{"formula": "L12-ordered CuAu3", "case": "Pd replacing Cu, site fraction 1/8", "xc": "PBEsol", "substitution energy [eV]": -0.16}
{"formula": "AlCo6Ta", "sg": "P-6m2, No. 187", "case": "neutral Al on the Co site (site 2 of 2), periodic cell with 24 atoms", "xc": "PBEsol", "electronic density of states near the Fermi level (within about 0.4 eV) [states/eV per atom]": 1.230, "near-E_F spin polarization [%]": -33.23, "net spin magnetisation per cell [μB]": 11.21, "maximum site-projected spin moment [μB]": 0.993}
{"formula": "PdCoTi2", "sg": "P4/mmm, No. 123", "xc": "EAM (force field)", "C44 [GPa]": 79.67, "Poisson's ratio (Hill)": 0.377, "longitudinal sound velocity v_l (polycrystalline) [km s⁻¹]": 5.114, "v_t (polycrystal) [km s⁻¹]": 2.272, "Debye characteristic temperature from elastic data [K]": 306.9}
{"formula": "PtNi3", "sg": "C2/m", "case": "(010) surface, 3.9 Å film", "xc": "r²SCAN", "WF [eV]": 4.45}
{"formula": "MoSn2", "sg": "I4/mcm", "case": "neutral Mo vacancy, 24-atom cell, Mo-rich", "xc": "SevenNet-0 (machine-learned potential)", "E_f [eV]": 0.41}
{"formula": "MnTe2", "sg": "Cmcm, No. 63", "case": "Al replacing Mn, site fraction 1/8", "xc": "optB88-vdW", "electronic density of states near the Fermi level (within about 0.4 eV) [states/eV per atom]": 0.399, "near-E_F spin polarization [%]": 7.61, "net spin magnetisation per cell [μB]": 3.103, "maximum site-projected spin moment [μB]": 3.325}
{"formula": "BiSr4Te2Br", "sg": "I4/mmm, No. 139", "xc": "r²SCAN", "atomic volume [Å^3/atom]": 37.5}
{"formula": "Nb2Ru3Al", "sg": "P4/mmm", "xc": "PET-OMat-S (machine-learned potential)", "arithmetic mean of the Voigt and Reuss shear moduli [GPa]": 79.59, "VRH Young's modulus [GPa]": 213.0, "C11 [GPa]": 298.5, "C12 [GPa]": 187.0, "C13 [GPa]": 170.3, "C33 [GPa]": 324.4}
{"formula": "ZrCo2Si2", "sg": "I4/mmm, No. 139", "case": "As replacing Si, site fraction 1/10", "xc": "r²SCAN", "substitution energy [eV]": 0.54}
{"formula": "Mn2TaGe", "sg": "P4/mmm, No. 123", "case": "Pb replacing Ta, site fraction 1/8", "xc": "LDA", "remark": "doubtful: the average over energy may be far from the value at the Fermi level itself, and can even change the other way", "near-E_F spin polarization [%]": -41.43}
{"formula": "ZnInAsSe", "sg": "R3m", "case": "(11-20) surface, 12.5 Å film", "xc": "HSE06", "theoretical bandgap [eV]": 1.74}
{"formula": "Zr2Mg", "sg": "C2/m, No. 12", "case": "Sc replacing Zr, site fraction 1/24", "xc": "r²SCAN+SOC", "electronic density of states near the Fermi level (within about 0.4 eV) [states/eV per atom]": 0.728}
{"formula": "K2FrAs", "sg": "Fm-3m, No. 225", "case": "Ba replacing K, site fraction 1/16", "xc": "r²SCAN", "remark": "doubtful: the k-mesh, or the interpolation on it, may be too coarse", "substitution energy [eV]": 0.15}
{"formula": "Gd7O12", "sg": "R-3, No. 148", "xc": "r²SCAN50", "remark": "doubtful: the cells may be in different spin or electronic states, so their differences needn't come from the stated change", "theoretical widest DOS gap near the Fermi level E_F [eV]": 4.209}
{"formula": "SnZr3N", "sg": "Cmcm, No. 63", "xc": "HSE06", "theoretical bandgap [eV]": 0.00}
{"formula": "Pb5CdSe3Te3", "sg": "P1", "case": "neutral Cd-on-Te antisite (next to 6 Pb), 24-atom cell", "xc": "PBEsol", "average nearest-neighbor outward relaxation at the defect site [angstrom]": -0.033, "maximum host-atom displacement [angstrom]": 0.117}